## F7In3Se (P3m1)
r²SCAN+rVV10 results
shear modulus: 8.3 GPa
Young's modulus: 21.5 GPa
Poisson ratio: 0.30
density: 4.05 g/cm³
hydrostatic bulk modulus: 10.6 GPa
universal anisotropy index: 26

## AgAl4Ga3La2 (P-4m2)
DFT (r2SCAN) results
remark: metallic, and in good metals electrons carry most of the heat
bulk over shear modulus: 1.75
longitudinal sound speed: 4.94 km/s
transverse sound speed: 2.82 km/s
mean sound speed: 3.13 km/s
Debye temperature: 340 K
minimum lattice thermal conductivity: 0.79 W/(m K)

## Pd5Sn7 (C2)
DFT (r2SCAN) results
energy of formation: -0.4 eV per atom

## Ni3Sn-type La3Al (P63/mmc)
DFT (r2SCAN) results
absorption of a small sphere in water (400 to 700 nm): 14 μm²/μm³
absorption of a small sphere in water (700 to 1350 nm): 3.7 μm²/μm³

## CrNdOS2 (C2/m)
r²SCAN shifted to the HSE06 gap results
remark: 4f levels left out
calculated onset above band gap: 0.83 eV
onset of direct absorption at 10 per μm: 2.31 eV
direct absorption at 589 nm: 3.4 per μm
efficiency of an ideal solar cell 0.5 μm thick by direct absorption: 11.4 %

## AlAs2LiRb2 (Ibam)
r²SCAN+rVV10 results
field gradient Vzz (As): -6.68 ×10²¹ V/m²
field gradient's asymmetry (As): 0.02
quadrupole coupling size (As): 50.3 MHz
highest NQR line (As): 25.1 MHz

## Na3B6O10Br (Pnma)
DFT (r2SCAN) results
volume: 12 Å³ per atom

## Ni2Rh (Cmcm)
DFT (r2SCAN) results
magnetisation: 0.88 T
spin polarisation at Fermi level: -69 %

## ThCr2Si2-type Co2Si2Sr
DFT (r2SCAN) results
states at the Fermi level per eV per atom of its element (Sr 4d): 0.22
states at the Fermi level per eV per atom of its element (Co 3d): 0.39
states at the Fermi level per eV per atom of its element (Si 3p): 0.20

## cubic B7BrCr3O13
r²SCAN+U results
electron density of states mass: 21 m_e
effective density of conduction states at 300 K: 2.4e+21 per cm³
distance to the next conduction band of its spin: 0.00 eV
hole mass: 14 m_e
hole density of states mass: 11 m_e
effective density of valence states at 300 K: 8.8e+20 per cm³

## ψ-Au3In2
DFT (r2SCAN) results
interband ε2 (0.5 eV): 62
interband ε2 (0.75 eV): 50
interband ε2 (1 eV): 31
interband ε2 (1.25 eV): 37
interband ε2 (1.5 eV): 32
interband ε2 (2 eV): 17

## TlSrUCl6 (P-31c)
r²SCAN+U results
sizes of spin moments (with spin-orbit coupling, U): 2.61 μB
net spin moment (with spin-orbit coupling): 2.90 μB per formula unit

## Y5ScS6 (C2/m)
DFT (r2SCAN) results
plasma frequency: 6.04 eV
rms Fermi velocity: 7.83 ×10⁵ m/s
resistivity times mean free path: 11.2 ×10⁻¹⁶ Ω m²
lowest plasma frequency: 5.94 eV
highest plasma frequency: 6.21 eV
resistivity times mean free path along best axis: 10.7 ×10⁻¹⁶ Ω m²

## C3H5N5 (P21/c)
r²SCAN+rVV10 results
bulk modulus: 16 GPa

## InNi2Se3 (P-3m1)
DFT (r2SCAN) results
states at the Fermi level per eV per atom of its element (Ni 3d): 0.35
states at the Fermi level per eV per atom of its element (In 5s): 0.16
states at the Fermi level per eV per atom of its element (In 5p): 0.17
states at the Fermi level per eV per atom of its element (Se 4p): 0.23

## Ni6GaSn (P-6m2)
DFT (r2SCAN) results
states at the Fermi level per eV per atom of its element (Ni 3d): 0.68
states at the Fermi level per eV per atom of its element (Ga 4s): 0.029
states at the Fermi level per eV per atom of its element (Ga 4p): 0.14
states at the Fermi level per eV per atom of its element (Sn 5s): 0.027
states at the Fermi level per eV per atom of its element (Sn 5p): 0.15